## Mg-Zr co-doped wurtzite GaN with 8.33% Mg and 8.33% Zr on the cation sites, single-domain (0001) epitaxial film, 0% biaxial strain, alloy modeled by one Ga40Mg4Zr4N48 SQS
r²SCAN+rVV10 results
remark: not checked against measurements
piezoelectric constant e33: 1.25 C/m²
piezoelectric constant e31: -0.50 C/m²
piezoelectric constant e15: -0.31 C/m²
piezoelectric constant e31,f of a clamped film: -0.92 C/m²

## beryllium-doped ZrO2 in the polar Pca2_1 phase, Be on 9.38% of cation sites with compensating V_O on 4.69% of O sites, 0 GPa, Zr29Be3O61 quasirandom supercell, single configuration, single domain, 1-axis on the long axis, 3-axis on the polarization vector as defined from cubic fluorite
r2SCAN meta-GGA results
remark: not checked against measurements; a more distorted form of the stress-free polar phase is lower
piezoelectric constant e33: 0.01 C/m²
piezoelectric constant e31: -0.33 C/m²
piezoelectric constant e32: -0.46 C/m²
piezoelectric constant e15: 0.05 C/m²
piezoelectric constant e24: 0.59 C/m²

## wurtzite AlN with Sb on 25% of the cation sites, stress-free, one quasi-random Al36Sb12N48 cell, single domain
r2SCAN meta-GGA results
remark: not checked against measurements
piezoelectric constant e33: 0.13 C/m²
piezoelectric constant e31: 0.30 C/m²
piezoelectric constant e15: -0.16 C/m²
piezoelectric constant e31,f of a clamped film: 0.25 C/m²

## polar orthorhombic (Pca21) ZrO2 with Gd on 6.25% of the cation sites, Ce on 3.12% of the cation sites and compensating vacancies on 1.56% of the O sites, stress-free, one quasi-random Zr29Gd2CeO63 cell, single domain, axis 1 the long one and 3 along the polarization as counted from fluorite
GGA-PBEsol results
remark: not checked against measurements
piezoelectric constant e33: -1.37 C/m²
piezoelectric constant e31: -0.99 C/m²
piezoelectric constant e32: -1.65 C/m²
piezoelectric constant e15: -0.12 C/m²
piezoelectric constant e24: 0.79 C/m²

## magnesium-doped ZrO2 in the polar Pca2_1 phase, Mg on 6.25% of cation sites with compensating V_O on 3.12% of O sites, biaxially strained (0%) (001) film, one Zr30Mg2O62 special quasi-random supercell, monodomain state, direction 1 the long axis and direction 3 the polar axis, with P measured from fluorite
r2SCAN meta-GGA results
remark: not checked against measurements
piezoelectric constant e33: -0.22 C/m²
piezoelectric constant e31: 0.48 C/m²
piezoelectric constant e32: -1.50 C/m²
piezoelectric constant e15: 0.06 C/m²
piezoelectric constant e24: 1.00 C/m²

## Ca-Ti co-doped wurtzite AlN with 8.33% Ca and 8.33% Ti on the cation sites, no applied stress, one SQS realization with cell contents Al40Ca4Ti4N48, uniformly poled (one domain)
r2SCAN meta-GGA results
remark: not checked against measurements
piezoelectric constant e33: 1.62 C/m²
piezoelectric constant e31: -0.52 C/m²
piezoelectric constant e15: -0.30 C/m²
piezoelectric constant e31,f of a clamped film: -1.15 C/m²

## Ca-Si co-doped wurtzite AlN with 8.33% Ca and 8.33% Si on the cation sites, single-domain (0001) epitaxial film, -1% biaxial strain, alloy modeled by one Al40Ca4Si4N48 SQS
r²SCAN+rVV10 results
remark: not checked against measurements
piezoelectric constant e33: 1.32 C/m²
piezoelectric constant e31: -0.58 C/m²
piezoelectric constant e15: -0.45 C/m²
piezoelectric constant e31,f of a clamped film: -1.00 C/m²

## yttrium-doped wurtzite GaN (16.7% of cation sites), single-domain (0001) epitaxial film, -1% biaxial strain, alloy modeled by one Ga40Y8N48 SQS
r²SCAN+rVV10 results
remark: not checked against measurements
piezoelectric constant e33: 1.13 C/m²
piezoelectric constant e31: -0.65 C/m²
piezoelectric constant e15: -0.43 C/m²
piezoelectric constant e31,f of a clamped film: -1.10 C/m²

## Zn-Hf co-doped wurtzite AlN with 16.7% Zn and 16.7% Hf on the cation sites, single-domain (0001) epitaxial film, -1% biaxial strain, alloy modeled by one Al32Zn8Hf8N48 SQS
r²SCAN+rVV10 results
remark: not checked against measurements
piezoelectric constant e33: 1.86 C/m²
piezoelectric constant e31: -0.70 C/m²
piezoelectric constant e15: -0.38 C/m²
piezoelectric constant e31,f of a clamped film: -1.51 C/m²

## boron-doped wurtzite Al0.67Sc0.33N (16.7% of cation sites), single-domain (0001) epitaxial film, -3% biaxial strain, alloy modeled by one Al24Sc16B8N48 SQS
GGA-PBEsol results
remark: not checked against measurements
piezoelectric constant e33: 1.48 C/m²
piezoelectric constant e31: -0.85 C/m²
piezoelectric constant e15: -0.42 C/m²
piezoelectric constant e31,f of a clamped film: -1.64 C/m²

## Be-Si co-doped wurtzite AlN with 25% Be and 25% Si on the cation sites, no applied stress, one SQS realization with cell contents Al24Be12Si12N48, uniformly poled (one domain)
HSE06 hybrid DFT results
remark: not checked against measurements
piezoelectric constant e33: 1.13 C/m²
piezoelectric constant e31: -0.34 C/m²
piezoelectric constant e15: -0.16 C/m²
piezoelectric constant e31,f of a clamped film: -0.62 C/m²

## Zn-Ti co-doped wurtzite GaN with 8.33% Zn and 8.33% Ti on the cation sites, single-domain (0001) epitaxial film, -2% biaxial strain, alloy modeled by one Ga40Zn4Ti4N48 SQS
DFT-LDA results
remark: not checked against measurements
piezoelectric constant e33: 0.64 C/m²
piezoelectric constant e31: -0.65 C/m²
piezoelectric constant e15: -0.37 C/m²
piezoelectric constant e31,f of a clamped film: -0.84 C/m²

## wurtzite Al0.75Sc0.25N with Zn on 6.25% of the cation sites and compensating vacancies on 2.08% of the N sites, stress-free, one quasi-random Al33Sc12Zn3N47 cell, single domain
r²SCAN+rVV10 results
remark: not checked against measurements
piezoelectric constant e33: 2.03 C/m²
piezoelectric constant e31: -0.63 C/m²
piezoelectric constant e15: -0.29 C/m²
piezoelectric constant e31,f of a clamped film: -1.65 C/m²

## wurtzite Al0.75Sc0.25N doped with O (6.25% of anion sites), charge-compensated by cation vacancies (2.08% of cation sites), single-domain (0001) epitaxial film, 0% biaxial strain, alloy modeled by one Al35Sc12N45O3 SQS
GGA-PBEsol results
remark: not checked against measurements
piezoelectric constant e33: 2.15 C/m²
piezoelectric constant e31: -0.68 C/m²
piezoelectric constant e15: -0.27 C/m²
piezoelectric constant e31,f of a clamped film: -1.81 C/m²

## lanthanum-doped HfO2 in the polar Pca2_1 phase, La on 6.25% of cation sites with compensating V_O on 1.56% of O sites, biaxially strained (+1%) (001) film, one Hf30La2O63 special quasi-random supercell, monodomain state, direction 1 the long axis and direction 3 the polar axis, with P measured from fluorite
r²SCAN+rVV10 results
remark: not checked against measurements
piezoelectric constant e33: -1.74 C/m²
piezoelectric constant e31: -2.20 C/m²
piezoelectric constant e32: -1.65 C/m²
piezoelectric constant e15: -0.48 C/m²
piezoelectric constant e24: 0.48 C/m²

## Hf0.5Zr0.5O2:(La,W) in the polar Pca2₁ phase, on 12.5% and 6.25% of cation sites respectively, 0 GPa, Hf13Zr13La4W2O64 quasirandom supercell, single configuration, single domain, 1-axis on the long axis, 3-axis on the polarization vector as defined from cubic fluorite
r²SCAN+rVV10 results
remark: not checked against measurements
piezoelectric constant e33: -1.96 C/m²
piezoelectric constant e31: -2.16 C/m²
piezoelectric constant e32: -1.27 C/m²
piezoelectric constant e15: -0.24 C/m²
piezoelectric constant e24: 0.58 C/m²